Calculations on the boron–vacancy complex (BAl–VN) in AlN (charge +2, spin 1/2, about Cs symmetry, nucleus: N with 4 Al at 1.84 to 1.91 Å, 1.84 Å from the atom with the most spin, mean of 2 alike) with PBEsol on HSE06 geometries yield an a<sub>iso</sub>(¹⁴N) of 5.73 MHz, an axial part b of the ¹⁴N hyperfine interaction (A∥ = a<sub>iso</sub> + 2b) of 1.54 MHz, an e²Qq/h (¹⁴N) of 0.35 MHz and an integrated spin magnetization in the atom's Voronoi volume of 0.032 electrons.